First-principles data

- silicon adatom on the (110) face of RhAl with both aluminum and rhodium in the terminating layer: rev-vdW-DF2 net Bader charge on the adsorbate 0.48 e, work function change on adsorption (one adsorbate per 1.01 nm²) -0.10 eV, highest harmonic wavenumber of the adsorbate 310 cm-1
- amorphous In-Ga-Zn-O (In:Ga:Zn = 1:3:6), Zn atom (bonded to 4 O; to 5 O without the defect; 2.25 Å from the defect) at an O vacancy holding one H (charge +1; as H on metal; the missing O was bonded to 2 Ga and 1 Zn; nearest metals Ga at 1.8 Å, Zn at 2.3 Å, Ga at 2.3 Å, Zn at 3.1 Å and Ga at 3.1 Å): r²SCAN (remark: not checked against measurements; a learned potential made the glass; without the cell's charged background, about 0.2 eV higher per unit of positive charge; with the core hole its sign may differ) initial-state Zn 1s binding-energy shift (relative to its element's mean in the defect-free film) 0.56 eV, initial-state Zn 1s binding-energy shift (relative to the same atom without the defect) 0.46 eV
- the gas-phase addition OsO4 + NH3 → OsO3(NH2)(OH): CCSD(T)//ωB97X-D3(BJ) (remark: not checked against measurements; its basis overbinds saddles with such heavy atoms, so the barrier is probably too low) activation enthalpy at 298 K (from separated reactants, singlet path) 117.8 kJ/mol
- ZnO (P63mc) with In on 6.25% of the Zn sites (2.6×10²¹ cm⁻³), periodic array of neutral dopants, at the undoped r2SCAN lattice, no spin-orbit coupling: r²SCAN (remark: the same calculation in HSE06 missed its lab check) calculated change in the band gap on doping (between the host-like band edges) -0.300 eV
- PCl₃ adsorbed on the Ir(111)(2×2)-O surface with O in fcc hollows at 1/4 ML, 0.98 intact molecules per nm²: rev-vdW-DF2 (remark: at best metastable, as a reacted form is lower in r2SCAN+rVV10) shortest bond from adsorbate P to surface Ir 2.21 Å
- the gas-phase ion-pair formation e⁻ + HfCl4(thf) → HfCl3(thf)⁺ + Cl⁻ + e⁻, thf: tetrahydrofuran: ωB97M-V//ωB97X-D3(BJ) (remark: not checked against measurements) thermochemical threshold energy at 0 K 6.94 eV
- the gas-phase ion-pair formation e⁻ + InMe(OSiH3) → InMe⁺ + SiH3O⁻ + e⁻: CCSD(T)//ωB97X-D3(BJ) (remark: not checked against measurements) thermochemical threshold energy at 0 K 6.95 eV
- aluminum nitride, Ge-O pair (GeAl–ON), charge 0, atom: Ge with 3 N at 1.99 Å, part of the defect: r²SCAN Bader charge of Ge (ground state) 1.01 e
- amorphous SiO2 with 4.1 OH per nm², reaction O-H* + MoCl5 → O-MoCl4* + HCl at a full inhibitor layer of tris(dimethylamino)(methyl)silane (bound by SiMe(NMe2)3 + H* → SiC5H15N2* + C2H7N; 1.4 per nm²), 1.45 nm² cell, gas at 10 Pa: transition-state theory on r2SCAN+rVV10 (remark: not checked against measurements; from a constrained structure, not a true saddle; one patch of a glass that a learned potential made; the adsorbed precursor is ionized, so this holds only at about one per cell; the slab has a lower form; with estimated vibrations) Arrhenius activation energy of the reaction from the adsorbed state (400 °C) 0.61 eV, log10 of the prefactor of the reaction from the adsorbed state in s⁻¹ (400 °C) 12.2, log10 of the rate constant of the reaction from the adsorbed state in s⁻¹ (400 °C) 7.6
- (10-10) surface of fluorinated wurtzite-type ZnO, 11.9 F atoms/nm², reaction Zn* + F* + Al(CH3)3(g) → Zn(CH3)* + AlF(CH3)2(g) at a top Zn atom (originally bonded to 4 F and 1 O), lateral cell area of 1.34 nm²: HSE06-D3(BJ)//r2SCAN+rVV10 (remark: not checked against measurements; the surface is metastable, as it has a lower form) reaction energy of the ligand's uptake -0.60 eV
- hydroxylated (-111) surface of monoclinic ZrO₂, with 4.5 bridging OH groups per nm², reaction O-H* + MoO2Br2 → O-MoO2Br* + HBr, lateral cell area: 1.33 nm²: optB88-vdW//r2SCAN+rVV10 (remark: r2SCAN+rVV10 missed its lab check on barriers; includes a rearrangement of the surface; the adsorbed molecule has a nearly broken bond) activation barrier (from the adsorbed state) 0.53 eV
- a-Si₃N₄ with 4.3 NH₂/nm² and 4.3 NH/nm², tricarbonyl(trimethylenemethane)ruthenium adsorbed on a full inhibitor layer of methanesulfonic acid (bound by MeSO3H + NH2* → CH3SO3* + NH3; 3.4 per nm²), less one molecule per cell,, lateral cell area: 1.16 nm²: optB88-vdW//r2SCAN+rVV10 (remark: not checked against measurements; one patch of a glass that a learned potential made; the slab has a lower form) molecular adsorption energy (negative if bound) -0.84 eV
- bare TiN(100), MoO2Br2 adsorbed, 1.16 nm² cell: transition-state theory on r2SCAN+rVV10 (remark: not checked against measurements) Arrhenius activation energy of molecular desorption (250 °C) 4.77 eV, log10 of the prefactor of molecular desorption in s⁻¹ (250 °C) 18.7, log10 of the rate constant of molecular desorption in s⁻¹ (150 °C) -38.1, log10 of the rate constant of molecular desorption in s⁻¹ (250 °C) -27.2, log10 of the rate constant of molecular desorption in s⁻¹ (350 °C) -19.9, log10 of the rate constant of molecular desorption in s⁻¹ (450 °C) -14.6
- the gas-phase dissociative ionization e⁻ + NbOF2 → NbOF⁺ + F + 2 e⁻: PBE0-D3(BJ)//ωB97X-D3(BJ) (remark: not checked against measurements) thermochemical threshold energy at 0 K 14.26 eV
- step-and-terrace 4H-SiC(0001) surface, H-covered, with a step height of one bilayer, reaction SiH2(g) + H* → SiH3* (insertion in a surface bond) at a surface C atom at a step's edge, 2.62 nm² slab cell: r2SCAN+rVV10 (remark: a structure isn't fully relaxed) zero-point correction to the transition-state energy (relative to the separated reactants) 0.02 eV, zero-point correction to the adsorption energy before reaction 0.05 eV, zero-point correction to the reaction energy (from the separated reactants to the product) 0.12 eV
- gaseous OsOF⁻, singlet, anion of: fluorooxoosmium: ωB97X-D3(BJ) Os-O distance 1.667 Å, Os-F distance 1.883 Å, F-Os-O angle 180 degrees